First-principles data

- WFe6Ir in P4/mmm: OFR2 (remark: doubtful: it includes the strain energy of another functional's geometry) formation enthalpy 0.02 eV atom⁻¹
- Y2AgCd in P4/mmm, +1.2% biaxial strain in the (001) plane: hybrid DFT (HSE06) average DOS within approximately ±0.2 eV of the Fermi level 0.560 states/eV per atom, mean carrier speed at the Fermi energy 5.594 10⁵ m/s
- In2Ge2O7 in Fd-3m, +1.5% biaxial strain in the (111) plane, other dimensions held: hybrid DFT (HSE06) computed band gap 2.85 eV; vs expt.: unstrained In2Ge2O7 (C2/m): band gap = 4.43 eV
- C<sub>12</sub>H<sub>12</sub>CrO<sub>6</sub> in R3: rVV10 (remark: without LO-TO splitting) highest Γ-point phonon frequency 3190 cm-1
- WSi in P213: revTPSS average DOS within approximately ±0.2 eV of the Fermi level 0.573 states/eV per atom
- MnPtAu2 in P4/mmm: DFT (PBEsol) (remark: not the ground state) crystallographic density D<sub>x</sub> 16.97 g/cm3, average nearest-neighbor distance ⟨d<sub>NN</sub>⟩ 2.807 Å, length of lattice vector a 3.969 Å, cell parameter along the c axis 3.999 Å, average distance from the Au site to its 12 nearest neighbors 2.814 Å
- Na<sub>6</sub>CdSn<sub>2</sub> in C2/m, at 2 GPa: DFT (r2SCAN) atomic volume 26.2 Å³/atom
- Na<sub>2</sub>MnSnSe<sub>4</sub> in I-4, ε_[001] = -2.4%, uniaxial: DFT (PBEsol) total magnetic moment per atom 0.00 Bohr magnetons per atom
- MgNa2SnS4 in I-4, on the lattice of MgNa2SnSe4: DFT (PBEsol) C<sub>13</sub> 11.74 GPa, C<sub>33</sub> 13.68 GPa, C<sub>44</sub> 14.64 GPa, ν (Hill average) 0.225, polycrystalline longitudinal sound velocity 3.478 km s⁻¹, polycrystalline transverse sound velocity 2.071 km s⁻¹
- AgGaS2 in P3m1, +3% uniaxial strain along [11-20]: hybrid DFT (HSE06) strain averaged over the two transverse directions -0.828 %
- Ti<sub>7</sub>NbS<sub>8</sub> in P-6m2: WC average DOS within approximately ±0.4 eV of the Fermi level 0.413 states/eV per atom
- Zr4WN4 in I4/m: DFT (r2SCAN) average DOS within approximately ±0.2 eV of the Fermi level 0.193 states/eV per atom
- Sr<sub>3</sub>Ca<sub>3</sub>HfO<sub>8</sub> in C2/m: mTASK computed band gap 6.02 eV
- URuGa in P-62m: DFT (PBEsol) atomic volume 17.5 Å³/atom
- KBrCl<sub>6</sub> in C2/m: PET-MAD-S 1.6 (machine-learned potential) bulk modulus 10 GPa
- Ba2CaSb2 in P-3m1: hybrid DFT (HSE06) atomic volume 41.1 Å³/atom